Calculated properties

beta-Ga2O3, zinc–iron defect pair (Zn_Ga–Fe_Ga), most favourable atomic arrangement for each defect charge by HSE06 (remark: the spin is unsure; the supercell may bias an open shell's anisotropy; not checked against measurements) → defect level E(+1/0) − Ev, hydrostatic strain with ΔV/V₀ = -1.5% 0.692 eV, defect level E(+1/0) − Ev, hydrostatic strain with ΔV/V₀ = +1.5% 0.614 eV, ε(+1/0) − E_VBM at -2% biaxial (001) strain 0.753 eV, ε(+1/0) − E_VBM at +2% biaxial (001) strain 0.464 eV, ε(+1/0) − E_VBM under [100] uniaxial stress at -1% strain 0.674 eV, ε(+1/0) − E_VBM under [100] uniaxial stress at +1% strain 0.617 eV
4H-SiC in P6_3mc, No. 186, magnesium–carbon defect pair (Mg_Si–C_Si), Si(k) and Si(k) sites, total magnetization 1 μ_B (q = -1) and 0 μ_B (q = -2) by HSE06 (remark: such barriers missed their lab check, and real ones can be far lower) → classical barrier to electron trapping by the defect in charge state -1, from configuration-coordinate curves 0.69 eV, Eb (Marcus), electron capture, q = -1 0.83 eV, activation barrier for capture of a hole at charge -2, Marcus model 0.70 eV
amorphous InGaZnO_x (In/Ga/Zn molar ratio 3/2/1), O atom (of a hydroxyl; neighbours Ga at 1.96 Å (which has 5 O), Ga at 1.98 Å (3 O), In at 2.42 Å (5 O); H at 1.019 Å; 1.02 Å from the defect) at interstitial H (charge -1; as a hydroxyl; nearest metals Ga at 2.3 Å, In at 2.5 Å, Ga at 2.5 Å, In at 2.6 Å and In at 2.9 Å) by LAK on r2SCAN geometries (remark: such values missed their lab check; a learned potential made the glass; metals trap two of the electrons, and in HSE06 such forms are almost never as stable as charge +1; includes a lasting rearrangement of the glass) → C_Q(¹⁷O) -3.68 MHz, η (EFG) 0.55
amorphous InGaZnO_x (In/Ga/Zn molar ratio 1/3/6), O atom (bonded to 1 Ga and 3 Zn; 3.29 Å from the defect) at interstitial H (charge -1; as a hydroxyl; nearest metals Zn at 2.4 Å, Ga at 2.4 Å, Ga at 2.6 Å, Ga at 2.8 Å and Zn at 3.1 Å) by LAK on r2SCAN geometries (remark: such values missed their lab check; a learned potential made the glass; metals trap two of the electrons, and in HSE06 such forms are almost never as stable as charge +1) → C_Q(¹⁷O) 2.37 MHz
Ge- and Ti-codoped o-Hf0.5Zr0.5O2 (Pca2₁), Ge at 6.25% and Ti at 6.25% of the cation sublattice, stress-free, one Hf14Zr14Ge2Ti2O64 SQS, homogeneous ferroelectric reversal along the tetragonal-mediated path by PBEsol (remark: the same calculation in r2SCAN+rVV10 missed its lab check; real films switch at far lower fields) → intrinsic coercive field from the maximum slope of the switching path, forward 13.1 MV/cm, homogeneous-switching coercive field from the path's steepest slope, backward 9.9 MV/cm
monoclinic HfO2 in P21/c, S on O's site next to Ta on Hf's site, charge -1, spin 1, on the O site with 3 Hf at a mean 2.08 Å, about C1 symmetry, nucleus: Hf with 6 O at 2.04 to 2.34 Å and 1 S at 2.37 Å, 4.41 Å from the atom with the most spin by PBEsol on HSE06 geometries (remark: hardly checked against measurements for such a metal; the isotropic part lacks core polarization) → isotropic hyperfine coupling constant of ¹⁷⁷Hf 10.2 MHz, dipolar ¹⁷⁷Hf hyperfine coupling constant T (A∥ = a_iso + 2T) 0.61 MHz
gaseous GaCl(NMe2)2, name: chlorobis(dimethylamido)gallium by G0W0@ωB97X-D3(BJ)//ωB97X-D3(BJ) → binding energy of occupied level 1, counted from the highest, with levels of like energy grouped 8.3 eV
Ge4Se3S in P-1, Ta on Ge's site, an ordered alloy, on the 2i site with 1 S + 2 Se neighbours at a mean 2.53 Å by r2SCAN+rVV10 with HSE06 band edges → no-phonon line energy for electron trapping by the defect in charge state +1 0.80 eV
TiSi2 in Cmcm, Pt on Si's site, the lowest of the inequivalent sites by optB86b-vdW on r2SCAN geometries (remark: not checked against measurements) → solution energy of Pt relative to bulk Pt and bulk Si -0.88 eV
the gas-phase ligand exchange B(CH2CH3)(CH3)2 + Zn(C2H5)2 → B(CH2CH3)2(CH3) + Zn(C2H5)(CH3) by PW6B95-D3(BJ)//ωB97X-D3(BJ) (remark: not checked against measurements) → 298 K enthalpy of the transition structure for elementary step 1 of 2 on the singlet PES relative to infinitely separated reactants 10.8 kJ mol⁻¹
amorphous Ni50Zr50 with one Ni atom replaced by Pd, averaged over sites by r²SCAN (remark: not checked against measurements; a learned potential made the glass; only 1 site gave a value; sites were chosen for an easy hop of the host's atom) → energy gained on bringing a Ni vacancy from far away to a neighbouring site -0.13 eV, barrier to jump into a neighbouring Ni vacancy 0.42 eV
the gas-phase oxygen transfer Rh(EtCp) + N2O → RhO(EtCp) + N2 by ωB97M-V//ωB97X-D3(BJ) (remark: this method missed its lab check on activation energies; a far lower saddle may exist) → 298 K activation enthalpy for the triplet channel measured from the separated-reactant asymptote -40.6 kJ mol⁻¹